DFT results

## bare Cu(111), surface Cu atom (bonded to H and 9 Cu; level with the adsorbate-free surface's top heavy atom; one of 6 alike) beside reacted SnH4 (split into H2Sn (on Cu) and 2 × H (on Cu)), coverage 1.14 per nm²
r2SCAN+rVV10 results
remark: other products may be lower
r(Cu-H): 1.73 Å
smallest bond length d(Cu–Cu): 2.51 Å
longest Cu–Cu bond length: 2.55 Å